SnGaAgSe$_{4}$ in I$\bar{4}$, no. 82 was studied in r²SCAN+rVV10, where its shear modulus equals 16 GPa and its Young's modulus equals 41 GPa.
Within r²SCAN, Y$_{2}$O$_{4}$ in C2/m, no. 12 is found to have a theoretical band gap of 4.4 eV.
Within r²SCAN, with independent particles, Tl$_{2}$Cs$_{4}$O in R$\bar{3}$m, no. 166 is found to have a film's extinction coefficient k at 193 nm of 0.76 and a film's refractive index n at 193 nm of 0.89.
ScHf3 in P63/mmc was studied in r²SCAN with the coupling to phonons, where its Sommerfeld coefficient γ in r2SCAN equals 8.29 mJ/(mol K²).
aluminium diboride in P6/mmm, no. 191 was studied in r²SCAN, where its least plasma energy over polarisations equals 8.44 eV, its ratio of the second-greatest to the greatest of the three principal plasma energies equals 0.80, its share of sunlight that a flat surface absorbs equals 23 %, its transmittance of daylight through a film 10 nm thick equals 59 %, its plasmonic quality −ε1/ε2 at 250 nm equals 0.00 and its reflectance at 250 nm equals 32 %.
forsterite (Mg2SiO4) in Pnma was studied in r²SCAN0, where its theoretical band gap equals 8.1 eV. Experiment gives it a band gap of 8.4 eV (forsterite, single crystal).
MgMnCr4O8 in F-43m was studied in r²SCAN+U, where its largest atomic moment equals 4.00 μB, its magnetisation equals 0.00 T and its lead of parallel spins over the best other order equals -26 meV per magnetic atom.
Within r²SCAN, InBi$_{3}$O$_{6}$ in R$\bar{3}$, no. 148 is found to have a volume of 17 Å³/atom.
CuAlBr4 in P-42c was studied in r²SCAN, where its density equals 3.87 g/cm³, its energy above competing phases equals -28 meV/atom and its cohesive energy equals 3.12 eV/atom.
GaLi$_{4}$SbO$_{6}$ in C2, no. 5 was studied in a fit to the RPA's screening (on r²SCAN's bands), where its inverse range of the screening equals 1.44 Å⁻¹.
Within r²SCAN, CuCa$_{2}$Si in R3m, no. 160 is found to have a formation energy of -0.4 eV/atom.
Within r²SCAN, Ag2PSe4 in I-42m is found to have a spin polarisation of the current, negative for the minority spin of 0.00 %, a lowest plasma frequency of any direction of 2.07 eV, a highest plasma frequency of any direction of 2.29 eV, a resistivity times mean free path of 31.7 10⁻¹⁶ Ω m², a resistivity times mean free path, along the best axis of 29.8 10⁻¹⁶ Ω m² and a resistivity times mean free path, along the worst axis of 32.7 10⁻¹⁶ Ω m².
zircon-type hafnium(IV) silicate was studied in HSE, where its theoretical least direct gap equals 7.63 eV and its theoretical band gap with spin-orbit coupling equals 7.24 eV. As measured, HfSiO4 (amorphous) has a band gap of 6.0 eV.
Within HSE, CrHgTeO$_{6}$ in P312, no. 149 is found to have a theoretical least direct gap of 2.20 eV and a theoretical band gap with spin-orbit coupling of 2.04 eV.
Within r²SCAN, the (310) facet of NiNb$_{3}$ in Pm$\bar{3}$n, no. 223 (ISPIN = 1) is found to have a surface energy of 2.6 J/m2.
CdZrSc$_{2}$ in P4/mmm, no. 123 was studied in r²SCAN, from the optical spectrum, where its plasma energy of the free electrons equals 3.29 eV.